Computed values

When orthorhombic Ag4Cd2PbSnTe8 (No. 38) is calculated with SevenNet-l3i5 (machine-learned potential), the K0 is 32 GPa.